First-principles data

## BaPt2Zn3 in P6/mmm, No. 191
DFT (r2SCAN) results
nearest neighbours (Pt–Zn): 2.60 Å
nearest neighbours (Ba–Pt): 3.38 Å

## Ni2AuGa in P4/mmm, No. 123
DFT (r2SCAN) results
nearest neighbours (Ni–Au): 2.61 Å
nearest neighbours (Ni–Ga): 2.61 Å

## Ca2ScAlO in P4/mmm, No. 123
DFT (r2SCAN) results
nearest neighbours (Sc–O): 2.26 Å
nearest neighbours (Ca–O): 2.36 Å
nearest neighbours (Ca–Al): 3.27 Å

## CaSF in I4/mmm, No. 139
DFT (r2SCAN) results
nearest neighbours (S–S): 2.09 Å
nearest neighbours (Ca–F): 2.34 Å

## K2SrUSe4 in P2/m, No. 10
r2SCAN+rVV10 results
nearest neighbours (U–Se): 2.81 Å
nearest neighbours (Sr–Se): 3.07 Å
nearest neighbours (K–Se): 3.22 Å

## Cs2NaFeH6 in P-3m1, No. 164
DFT (r2SCAN) results
nearest neighbours (Fe–H): 1.62 Å
nearest neighbours (Na–H): 2.24 Å
nearest neighbours (Cs–H): 3.08 Å

## Mg5Rh2Pd in Pbam, No. 55
DFT (r2SCAN) results
nearest neighbours (Mg–Pd): 2.61 Å
nearest neighbours (Mg–Rh): 2.72 Å

## DyAgSe2 in I4_1md, No. 109
DFT (r2SCAN) results
nearest neighbours (Dy–Se): 2.83 Å
nearest neighbours (Ag–Se): 2.84 Å

## La6MgSi2 in Immm
DFT (r2SCAN) results
nearest neighbours (Si–Si): 2.40 Å
nearest neighbours (La–Si): 3.05 Å
nearest neighbours (La–Mg): 3.37 Å

## Ca4Al5Ge6 in Cmc21
DFT (r2SCAN) results
nearest neighbours (Al–Ge): 2.51 Å
nearest neighbours (Ge–Ge): 2.56 Å
nearest neighbours (Ca–Ge): 2.97 Å

## Y6WTe2 in P-62m, No. 189
r2SCAN+rVV10 results
nearest neighbours (Y–W): 2.89 Å
nearest neighbours (Y–Te): 3.20 Å

## Zr3NiAl3Ge2 in P-62m, No. 189
DFT (r2SCAN) results
nearest neighbours (Ni–Al): 2.49 Å
nearest neighbours (Al–Ge): 2.65 Å
nearest neighbours (Zr–Ni): 2.65 Å